| Compound | Case | Theory | Remark | Result |
|---|---|---|---|---|
| near-interface Ge dangling bond backed by three Ge, Al2O3 on Ge(001) | depth 0.5 Å in the Ge, lower (001) face against Al2O3, interface 2 | HSE06 hybrid DFT | one site in one model; one charge is only metastable; this method failed its lab check on Si and SiC | +1/0 trap level above the germanium valence band edge -0.33 eV; thermodynamic transition level (+1/0), energy below the conduction band minimum of Ge 0.99 eV; defect level (+1/0) above E_V of a-Al2O3 1.93 eV; E_c − E(+1/0), amorphous Al2O3 3.51 eV |
| near-interface Ge dangling bond backed by three Ge, HfO2 on Ge(001) | distance from interface 1 0.4 Å, within Ge, upper (001) face adjoining HfO2 | HSE06 hybrid DFT | one site in one model; this method failed its lab check on Si and SiC | 0/-1 trap level above the germanium valence band edge 0.08 eV |
| near-interface H interstitial in GeO2/Ge(001) | 3.7 Å inside a-GeO2 from interface 1, O coordination number 1 (q = +1) and 1 (q = -1) | HISS | one site in one model; the H stays a proton, with its electrons on the stack's own atoms; the same calculation in HSE06 missed its lab check | +1/0 trap level above the germanium valence band edge 0.80 eV |